Simulation summary

According to harmonic transition-state theory on rev-vdW-DF2, the elementary step POF3* + * → PF2O* + F* on Rh(100) (remark: this method missed its lab check on barriers) has a 200 °C forward rate constant, log10(k/s⁻¹) of 11.0, a 300 °C forward rate constant, log10(k/s⁻¹) of 11.3, a 400 °C forward rate constant, log10(k/s⁻¹) of 11.6, a log10 of the reverse rate constant in s⁻¹ at 300 °C, per site at unit coverages of 4.4 and a log10 γ at 300 °C, γ = reaction probability per gas-surface collision of 0.0.
At the rev-vdW-DF2 on r2SCAN+rVV10 geometries level, the reaction Si-N + H2 → Si-H + H-N of one molecule with one Si-N bond in Si46N32C26H28 model of a-SiCN:H at 21 at% H (on average for 3 bonds taken as representative) (remark: barely checked against measurements; the glass is a bond-switching model; this glass's gap and easiest reactions may be those of defects; probably about 0.2 eV too low, to judge by coupled cluster on molecules; many such bonds gave no path; at some sites the attacked bond doesn't fully break) shows a transition state energy ETS (referenced to the free gas and pristine glass) of 2.42 eV and an activation energy Ea from the lowest-energy pre-reaction state at the bond of 1.54 eV.
According to optB88-vdW//rev-vdW-DF2, HI adsorbed on the O-precovered (14.5 nm⁻²), Si-terminated (112) surface of tetragonal WSi2 (surface cell area 1.24 nm²) (remark: the same calculation in rev-vdW-DF2 missed its lab check on clean surfaces; the surface itself rearranges; the layer has a lower arrangement that the search missed; may include a further rebuilding of the surface) has an adsorption energy, with more negative values meaning stronger binding of -0.45 eV.
At the r2SCAN level, an O atom (bonded to 2 In and 2 Zn; 2.94 Å from the defect) at an O vacancy with one H 2.4 Å away (charge -1; as H on metal; the missing O was bonded to 3 In and 1 Ga; the metals nearest to the vacant site are Ga at 1.4 Å, In at 1.9 Å, In at 2.1 Å, In at 2.5 Å and Ga at 3.4 Å) in InGaZnO4 in the amorphous phase (remark: such values missed their lab check; a learned potential made the glass; it may ionize in a larger cell; metals trap two of the electrons, and in HSE06 such forms are almost never as stable as charge +1) shows a ¹⁷O quadrupole coupling C_Q (eQV_zz/h) of 3.75 MHz and a quadrupole asymmetry parameter η of 0.34.
According to r2SCAN+rVV10 + harmonic transition-state theory on rescaled r2SCAN geometries and vibrations, N migration by the interstitial mechanism in Ti in P63/mmc (in the fastest direction, within the (001) plane, under 1 bar each of NH3 and H2, as if the solution stayed dilute and no compound formed) (remark: the same calculation in r2SCAN missed its lab check on diffusivities; beyond the dilute limit, so only a formal value) has a base-10 logarithm of the permeability in atoms per meter per second at 100 °C of 40.5, a base-10 logarithm of the permeability in atoms per meter per second at 400 °C of 33.3 and a base-10 logarithm of the permeability in atoms per meter per second at 800 °C of 30.2.
At the r2SCAN level, an O atom (bonded to 5 Zn; to 4 Zn without the defect; 2.65 Å from the defect) at interstitial H (charge -1; as H on metal; nearest metals Zn at 1.7 Å, Zn at 1.8 Å, Zn at 2.4 Å, Zn at 3.0 Å and Zn at 3.3 Å) in amorphous In-Zn mixed oxide with a molar In-to-Zn ratio of 1:3 (remark: such values missed their lab check; a learned potential made the glass; it may ionize in a larger cell; usually not the lowest form at this charge) shows a ¹⁷O quadrupole coupling C_Q (eQV_zz/h) of -2.78 MHz and a quadrupole asymmetry parameter η of 0.58.
According to HSE06, an N vacancy with added O near the interface of SiO2 on Si3N4 (0.7 Å into the amorphous Si3N4 from interface 1) (remark: one site in one model; the defect moves or rebonds away from this site; not checked against measurements) has an energy gain on capture of a free O atom (positive if bound) without change of the charge state +1 of 7.78 eV, an O binding energy with EF at the valence band edge of a-Si3N4 (free-atom reference, positive = bound) of 7.78 eV and an energy gain on capture of a free O atom (positive if bound), Fermi level at the centre of the a-Si3N4 gap of 7.78 eV.
According to HSE06, Br incorporated on the As sublattice in ordered In₀.₇₅Al₀.₂₅As in P4̄3m (an ordered alloy) has a closest bromine–aluminum distance, charge state +2 of 2.67 Å and a bromine displacement from the lattice site in the +2 charge state of 0.06 Å.
According to LAK on r2SCAN geometries, MgZnO2 (Pmc21) with Nb replacing 6.25% of the Mg atoms, i.e. 1.3×10²¹ Nb atoms per cm³ (non-SOC calculation, ordered alloy host at its undoped r2SCAN lattice constants, periodic neutral impurity array) (remark: not checked against measurements) has a mean position of the minority-spin Nb d resonance in the conduction band with respect to the valence band top of 5.85 eV, a bottom of the Nb d level in the conduction band in the minority-spin channel, referenced to the valence band maximum of 5.43 eV, a top of the minority-spin Nb d level in the conduction band above the valence band edge of 7.02 eV, an electron filling of the minority-spin niobium d level within the conduction band of 0.0 % and a percentage of the minority-spin Nb d level in the conduction band residing on the Nb atom of 57 %.
According to PBEsol on HSE06 geometries, the N–Y complex (N(O)–Y(Ti)) in anatase (titanium(IV) oxide) (charge +1, spin 1/2, about Cs symmetry, nucleus: Ti with 5 O at 1.79 to 2.03 Å and 1 N at 2.13 Å, 2.13 Å from the atom with the most spin) has an isotropic hyperfine parameter a for ⁴⁷Ti of 2.05 MHz, a ⁴⁷Ti anisotropic hyperfine coupling b (A∥ = a + 2b) of 0.22 MHz, a CQ(⁴⁷Ti) of 32.3 MHz and a Voronoi spin population of the atom of -0.002 electrons.
According to harmonic transition-state theory on r2SCAN+rVV10//rev-vdW-DF2, CO2(ads) → CO(ads) + O(ads) on Al-terminated RuAl(100) at a CO precoverage of 11.2 nm⁻² (surface cell area 1.07 nm²) (remark: the same calculation in rev-vdW-DF2 missed its lab check on clean surfaces' barriers; an adsorbed state may be short-lived; the layer rearranges into a higher form than its reference, and a lower one may exist) has a 200 °C forward rate constant, log10(k/s⁻¹) of 4.0, a 300 °C forward rate constant, log10(k/s⁻¹) of 5.2 and a 400 °C forward rate constant, log10(k/s⁻¹) of 6.0.
At the transition-state theory on ωB97M-V//r2SCAN+rVV10 level, the reaction H* + H* → H2(g) (recombinative desorption) at two bonded surface atoms (In-H and P-H) on otherwise clean InP(111)A-2×2 (1.80 nm² cell) (remark: r2SCAN+rVV10 missed its lab check on barriers; a higher saddle may lie on the way) shows a log10(k/s⁻¹) at 400 °C of -0.3, a log10(k/s⁻¹) at 550 °C of 2.2 and a log10(k/s⁻¹) at 700 °C of 3.9.
At the PBEsol on r2SCAN geometries level, interstitial Re in TiC in Fm-3m (remark: not checked against measurements; it pushes an atom of Ti off its site) shows a heat of solution of Re from bulk rhenium of 9.09 eV.
According to r2SCAN on r2SCAN+rVV10 geometries, the reaction Te-O + H2O → Te-OH + H-O of one molecule with one Te-O bond in TeO2 glass (one representative site, d(Te–O) = 2.13 Å, ∠Te–O–Te = 132°, attacked Te bound to 4 O, leaving O to 2 Te) (remark: not checked against measurements; a learned potential made the glass; other bonds change too) has an initial-state energy (molecule next to the bond) referenced to the free gas and the bare glass of 0.01 eV.
According to HSE06 on r2SCAN+rVV10 geometries, an isolated slab with 8 metal-atom layers built from bulk ferroelectric Pca21 HfO2 in the (101) orientation (polar axis: c, biaxial strain: -1.5%, adsorbates: none) (remark: not checked against measurements; it may have no barrier to the lower form; only metastable) has an E_vac at the face with positive polarisation charge referenced to E_vac at the face with negative polarisation charge of -3.02 eV.
At the r2SCAN level, polar Pca2₁ Hf0.5Zr0.5O2 containing Er on 6.25% of cation sites together with compensating O-site vacancies on 1.56% of O sites (film constrained in plane to the (111) net of the polar phase, biaxially strained by -2%, own lowest-energy orientation, alloy modeled by one Hf15Zr15Er2O63 SQS) (remark: not checked against measurements) shows an energy referenced to the polar Pca21 film of -0.6 meV per formula unit.